Calculated properties

| formula | symmetry | case | functional | remark | substitution energy [eV] |
|---|---|---|---|---|---|
| Cd1 Cu2 Ge1 Te4 | C2 | substitutional phosphorus impurity at the tellurium site (site 1 of 2), +0.75% (110) epitaxial strain, dopant fraction 1/20 | GGA-PBEsol | doubtful: it includes the strain energy of another functional's geometry | 0.60 |
| NaLaTi2O6 | I-42m | Li substituting for Na, 1 in 4 | GGA-PBEsol | - | 0.14 |
| half-Heusler YPtBi | - | substitutional antimony impurity at the bismuth site, site fraction 1/8 | MACE-MPA-0 (machine-learned potential) | - | -0.53 |
| Si2CGe | P3m1 | N substituting for C (site 1 of 2), 1 in 8 | GGA-PBE | - | 0.02 |
| Mo1 O6 W1 | P4/nmm | substitutional niobium impurity at the molybdenum site, site fraction 1/4 | r²SCAN | - | -0.91 |
| AlIn3As4 | P-43m | Zn substituting for Al, 1 in 4 | DFT-LDA | doubtful: it includes the strain energy of another functional's geometry | 1.29 |
| rocksalt BaS | Fm-3m | substitutional arsenic impurity at the sulfur site, site fraction 1/16 | PET-OMat-S (machine-learned potential) | - | 2.84 |
| Hf1 N5 Ti4 | C2/m | substitutional oxygen impurity at the nitrogen site (next to 2 Hf and 4 Ti), site fraction 1/15 | r²SCAN | doubtful: it includes the strain energy of another functional's geometry | -1.57 |
| m-Li2ZrO3 | - | substitutional zinc impurity at the lithium site (site 2 of 2), site fraction 1/12 | PET-OMat-S (machine-learned potential) | - | 3.37 |
| Al2 Ga2 N1 P3 | C2 | substitutional germanium impurity at the nitrogen site, site fraction 1/4 | MACE-MPA-0+D3(BJ) (machine-learned potential) | - | 2.58 |
| Mo1 S4 Ta1 | P-6m2 | substitutional niobium impurity at the molybdenum site, site fraction 1/4 | PBE+D3(BJ) | - | -0.63 |
| beta-Si3N4 | - | substitutional oxygen impurity at the nitrogen site (site 2 of 2), site fraction 1/16 | SevenNet-l3i5 (machine-learned potential) | - | -1.05 |